Simulation summary

formula & space group & case & theory & remark & result \\
\hline
Cs4 F10 Zn3 & Cmce & - & DFT (r2SCAN) & - & static k value 8.3 \\
As2 Zn1 & P2$_1$/c & for T = 600 K & DFT (r2SCAN) & - & phonon thermal conductivity in the a direction inside one 100 nm grain 2.3 W/(m K); b-axis lattice thermal conductivity of a single 100 nm grain 2.3 W/(m K); grain-interior phonon thermal conductivity parallel to c at 100 nm grain size 3.3 W/(m K) \\
Ba2NbO(PO4)2F & P21 & - & DFT (r2SCAN) & - & maximum thickness-shear-mode (TSM) coupling coefficient k² 0.1 %; largest effective e$_{31}$ of a substrate-clamped film 0.07 C/m2; max. energy harvesting FoM 0.05 GPa \\
La2 O12 W3 & C2/c & free holes & r²SCAN with spin–orbit coupling & The holes are so heavy that they may hop rather than move in bands, which the calculation assumes & absolute Seebeck coefficient S(T = 300 K) at doping level N = 1e+18 cm⁻³ 720 uV/K; absolute Seebeck coefficient S(T = 300 K) at doping level N = 1e+19 cm⁻³ 522 uV/K; absolute Seebeck coefficient S(T = 300 K) at doping level N = 1e+20 cm⁻³ 324 uV/K; absolute Seebeck coefficient S(T = 300 K) at doping level N = 1e+21 cm⁻³ 134 uV/K \\